DFT results

According to r2SCAN+rVV10, cadmium zinc selenide (Cd4ZnSe5) (R3m) (temp. 300 K) has a force from third-order IFCs as % of that from second-order IFCs at classical thermal displacements of 24, a four-phonon share of heat-carrying phonon scattering in per cent of 32 and a percentage contribution of tunneling to thermal conductivity of 3.
According to r2SCAN+U, tungsten molybdenum oxide (WMoO4) (Cmmm) (temp. 300 K) has a force from third-order IFCs as % of that from second-order IFCs at classical thermal displacements of 14, a four-phonon share of heat-carrying phonon scattering in per cent of 4 and a percentage contribution of tunneling to thermal conductivity of 1.
At the r2SCAN+U level, copper manganese oxide (CuMnO3) (P-1) (temp. 300 K) shows a force from third-order IFCs as % of that from second-order IFCs at classical thermal displacements of 14, a four-phonon share of heat-carrying phonon scattering in per cent of 6 and a percentage contribution of tunneling to thermal conductivity of 2.
According to r2SCAN meta-GGA, Zn2Ga2O5 (R3m) (at 300 K) has a force from third-order IFCs as % of that from second-order IFCs at classical thermal displacements of 16, a four-phonon share of heat-carrying phonon scattering in per cent of 7 and a percentage contribution of tunneling to thermal conductivity of 4.
At the r2SCAN meta-GGA level, kyanite-type Al2GeO5 (P-1) (at 300 K) shows a force from third-order IFCs as % of that from second-order IFCs at classical thermal displacements of 12, a four-phonon share of heat-carrying phonon scattering in per cent of 2 and a percentage contribution of tunneling to thermal conductivity of 3.
At the r2SCAN+rVV10 level, Ba2CaSe3 (P-3m1) (at 300 K) shows a force from third-order IFCs as % of that from second-order IFCs at classical thermal displacements of 19, a four-phonon share of heat-carrying phonon scattering in per cent of 10 and a percentage contribution of tunneling to thermal conductivity of 2.
According to r2SCAN+rVV10, barium calcium zinc phosphide (BaCaZnP2) (Cmc2_1) (temp. 600 K) has a force from third-order IFCs as % of that from second-order IFCs at classical thermal displacements of 25, a four-phonon share of heat-carrying phonon scattering in per cent of 11 and a percentage contribution of tunneling to thermal conductivity of 12.
According to r2SCAN meta-GGA, β-HfMo2O8 (C2/c) (temp. 300 K) has a force from third-order IFCs as % of that from second-order IFCs at classical thermal displacements of 13, a four-phonon share of heat-carrying phonon scattering in per cent of 19 and a percentage contribution of tunneling to thermal conductivity of 16.
According to r2SCAN meta-GGA, AuAsO3 (C2/m) (temp. 300 K) has a force from third-order IFCs as % of that from second-order IFCs at classical thermal displacements of 12, a four-phonon share of heat-carrying phonon scattering in per cent of 10 and a percentage contribution of tunneling to thermal conductivity of 1.
At the r2SCAN meta-GGA level, zirconium molybdenum oxide (Zr9Mo4O3) (P6_3/mmc) (temp. 600 K) shows a force from third-order IFCs as % of that from second-order IFCs at classical thermal displacements of 17, a four-phonon share of heat-carrying phonon scattering in per cent of 4 and a percentage contribution of tunneling to thermal conductivity of 8.
According to r2SCAN meta-GGA, Cu3PSe2S2 (Pmn2_1) (temp. 300 K) has a force from third-order IFCs as % of that from second-order IFCs at classical thermal displacements of 24, a four-phonon share of heat-carrying phonon scattering in per cent of 11 and a percentage contribution of tunneling to thermal conductivity of 5.
According to r2SCAN+U, NiGa(BO3)2 (P-1) (at 300 K) has a force from third-order IFCs as % of that from second-order IFCs at classical thermal displacements of 13, a four-phonon share of heat-carrying phonon scattering in per cent of 3 and a percentage contribution of tunneling to thermal conductivity of 2.
According to r2SCAN meta-GGA, marcasite FeTe2 (Pnnm) (temp. 600 K) has a force from third-order IFCs as % of that from second-order IFCs at classical thermal displacements of 17, a four-phonon share of heat-carrying phonon scattering in per cent of 6 and a percentage contribution of tunneling to thermal conductivity of 1.
According to r2SCAN+rVV10, manganese gallium selenide (MnGaSe3) (Cmc2_1) (temp. 600 K) has a force from third-order IFCs as % of that from second-order IFCs at classical thermal displacements of 28, a four-phonon share of heat-carrying phonon scattering in per cent of 13 and a percentage contribution of tunneling to thermal conductivity of 7.
At the r2SCAN meta-GGA level, BaAs2O6 (P63/mcm) (at 600 K) shows a force from third-order IFCs as % of that from second-order IFCs at classical thermal displacements of 16, a four-phonon share of heat-carrying phonon scattering in per cent of 6 and a percentage contribution of tunneling to thermal conductivity of 7.
At the r2SCAN+rVV10 level, SnGeSe2 (Pmc2_1) (temp. 300 K) shows a force from third-order IFCs as % of that from second-order IFCs at classical thermal displacements of 21, a four-phonon share of heat-carrying phonon scattering in per cent of 13 and a percentage contribution of tunneling to thermal conductivity of 4.